Computed values

According to WC, MnRh2In (P4/mmm) ((001) in-plane biaxial strain of -1%) has a mean density of states in a window of roughly ±0.2 eV centred on E_F of 0.667 states/eV per atom, a Fermi velocity averaged over the Fermi surface of 2.488 10⁵ m/s, an electron spin polarization in an energy window around E_F of 70.03 % and a maximum atom-resolved spin moment of 3.622 μ_B.
According to PBEsol, Ir2NiCu2Al5 (Cm) (under biaxial strain of +3% in the (010) plane, other dimensions fixed) has a mean density of states in a window of roughly ±0.2 eV centred on E_F of 0.412 states/eV per atom, an E_strain of 24.12 meV/atom and a mean in-plane stress σ_∥ (positive = tensile) of 8.150 GPa.
According to r2SCAN, CaPt2Au4 (I4/mmm) (+2.4% uniaxial strain along [110]) has a mean density of states in a window of roughly ±0.2 eV centred on E_F of 0.384 states/eV per atom, an E_strain of 4.921 meV/atom and a uniaxial stress (tension positive) of 3.422 GPa.
According to PBEsol, Ti2PtNiCu2Al2 (P-4m2) has a mean density of states in a window of roughly ±0.2 eV centred on E_F of 0.467 states/eV per atom, an arithmetic mean of the Voigt and Reuss shear moduli of 55.77 GPa, a modulus of elasticity (Hill average) of 151.0 GPa, a single-crystal elastic constant C11 of 277.6 GPa, a single-crystal elastic constant C12 of 75.41 GPa and a single-crystal elastic constant C13 of 160.1 GPa.
At the LDA level, Rh8Au (I4/mmm) ((001) in-plane biaxial strain of -3%) shows a mean density of states in a window of roughly ±0.2 eV centred on E_F of 1.538 states/eV per atom.
At the r2SCAN level, Mg2Ir2Ga3 (C2/m) ((001) in-plane biaxial strain of +2.4%) shows a mean density of states in a window of roughly ±0.2 eV centred on E_F of 0.377 states/eV per atom and a mean in-plane stress σ_∥ (positive = tensile) of 3.066 GPa.
According to HSEsol, Hf3B4 (Immm) (pressure: 15 GPa) has a mean density of states in a window of roughly ±0.2 eV centred on E_F of 0.218 states/eV per atom.
At the mBEEF level, BaMg2AgSi (I4mm) ((001) in-plane biaxial strain of +3%) (remark: doubtful: the average over energy may be far from the value at the Fermi level itself, and can even change the other way) shows a mean density of states in a window of roughly ±0.2 eV centred on E_F of 0.430 states/eV per atom.
According to LAK, TaRh (Cmmm) (remark: doubtful: the average over energy may be far from the value at the Fermi level itself, and can even change the other way) has a mean density of states in a window of roughly ±0.2 eV centred on E_F of 0.738 states/eV per atom.
According to r2SCAN+D3(BJ), Pt3Se4Te2 (Cm) has a mean density of states in a window of roughly ±0.2 eV centred on E_F of 0.283 states/eV per atom.
At the WC level, Y2ZrC3 (P-3m1) shows a mean density of states in a window of roughly ±0.2 eV centred on E_F of 0.622 states/eV per atom.
According to SOGGA, Ta2SnTe4 (Imm2) has a mean density of states in a window of roughly ±0.2 eV centred on E_F of 0.219 states/eV per atom.